[PBEsol+D3(BJ)] In5GaP5Bi [Pmm2]: average DOS within approximately ±0.4 eV of the Fermi level = 0.086 states/eV per atom
[DFT-PBEsol] Si2GeGa [Cm] (remark: without LO-TO splitting): highest Γ-point phonon frequency = 409 1/cm
[DFT-PBEsol] Al4Ga2P3As3 [Pmm2]: E_form = -0.5 eV/atom
[DFT-r2SCAN] Cr2Ta2C3 [C2/m], +2% biaxial strain in the (010) plane: average volume per atom = 11 A^3/atom
[MACE-MPA-0 (machine-learned potential)] In4AuCuSc6 [I4/mmm], ε_biax = +3% in the (001) plane: E_strain = 5.252 meV atom⁻¹, average in-plane normal stress (+ tensile, − compressive) = 1.220 GPa
[DFT-PBEsol] ordered ZrTa0.5Nb0.5O4F [P2]: total (electronic + ionic) dielectric constant = 27
[DFT-r2SCAN] AuRbCsF6 [Cm], ε_biax = +2% in the (010) plane: lowest optical-branch frequency at the BZ center (negative for an imaginary mode) = 52.79 1/cm
[DFT-HSE06] Zn2AuBa [R-3m]: bulk modulus B0 = 45 GPa
[PBEsol+U+SOC] NiSiO3 (nickel metasilicate) [R-3], uniaxial strain ∥ [0001]: -2.25%: largest single-site spin moment (m_max) = 1.752 μB, maximum absolute m_orb over all atomic sites = 0.172 μB
[sX-LDA] ordered PbSbO2Br0.5Cl0.5 [Amm2], uniaxial strain ∥ [001]: -1.6%: calculated direct band gap = 2.469 eV
[PBEsol+DMFT] CuPdNi2 [P2/m]: largest lasting magnetic moment of any d shell in the paramagnetic regime = 0.578 μB, maximum instantaneous local moment of a d shell = 1.037 μB, quasiparticle mass enhancement = 3.004
[vdW-DF-cx] AlZn [R-3m] (remark: doubtful): Fermi-surface average of vF = 11.49 10⁵ m/s
[DFT-HSE06] Ba2FeTaO6 (barium iron tantalate) [Fm-3m], in the unit cell of Ba2AlTaO6: total magnetic moment per atom = 0.5 μB/atom
[DFT-PBEsol] ordered Ba0.5Ca0.5AgAs0.25P0.75 [Cm]: modulus of rigidity (Hill average) = 36.56 GPa, isotropic Young's modulus in the Voigt–Reuss–Hill (VRH) scheme = 91.74 GPa, highest Γ-point phonon frequency of the simulation cell = 282.6 1/cm, ΔE_mix vs. P-3m1 BaCaAg2As2 and P-3m1 BaCaAg2P2 = 2.306 meV atom⁻¹, Hill-averaged Poisson ratio = 0.255, vL (polycrystal) = 4.379 km s⁻¹
[DFT-r2SCAN] ordered Sn0.25Ge0.75 [R-3m], uniaxial strain ∥ [11-20]: +2% (remark: without LO-TO splitting): highest Γ-point phonon frequency = 277 1/cm
[DFT-r2SCAN] GaAgPtPd [I4/mmm]: average volume per atom = 15 A^3/atom
[PET-MAD-S 1.6 (machine-learned potential)] Ba2AsCl [P4/mmm] (remark: without LO-TO splitting): highest Γ-point phonon frequency = 148 1/cm
[DFT-PBEsol] BaZnH2O2At2 [Cm] (remark: without LO-TO splitting): highest Γ-point phonon frequency = 3575 1/cm
[r²SCAN0] Mg3ZnO4 [Cmmm]: calculated band gap = 6.5 eV
[PET-MAD-S 1.6+D3(BJ) (machine-learned potential)] ZnCd2Hg3Te6 [P3m1]: bulk modulus B0 = 42 GPa
[DFT-PBEsol] ordered Ge0.1Si0.9 [R3m]: bulk modulus B0 = 91 GPa
[r²SCAN+D3(BJ)] Zr2TeSe3Cl4 [Cm]: me* = 0.46 mₑ
[DFT-r2SCAN] Cd3STe2 [Imm2]: average volume per atom = 32 A^3/atom
[DFT-HSE06] AlGaSSe2 [Cc], ε_biax = -1.5% in the (001) plane: average volume per atom = 24 A^3/atom